Simulation summary

formula	case	method	remark	isotropic part of the ¹³⁹La hyperfine tensor [MHz]	lanthanum-139 axial hyperfine parameter b (with A∥ = a + 2b) [MHz]
hexagonal lanthanum oxide	La-site vacancy neighboring a Hf atom occupying a La lattice site, charge +1, spin 1/2, about C1 symmetry, nucleus: La with 7 O at 2.26 to 2.81 Å, 3.35 Å from the atom with the most spin	DD-PBE0 on HSE06 geometries	a lower, rearranged state exists; the isotropic part lacks core polarization	12.6	10.2